* AgFeF5 in C2/c: r²SCAN+U net moment 0.57 μB per atom
* KMoO(PO4)Cl in P4/nmm: r²SCAN+U net moment 0.00 μB per atom
* nickel(III) phosphate in Pnma: r²SCAN+U net moment 0.17 μB per atom
* NaRuO2 in C2/m: r²SCAN net moment 0.25 μB per atom
* Mn2FeNbO6 in R3: r²SCAN+U net moment 0.00 μB per atom
* Ba3CuSb2O9 in C2/m: r²SCAN+U net moment 0.00 μB per atom
* Zr6GaBi in Pm-3: r²SCAN net moment 0.23 μB per atom
* Cs2NaVCl6 in Fm-3m: r²SCAN+U+rVV10 net moment 0.20 μB per atom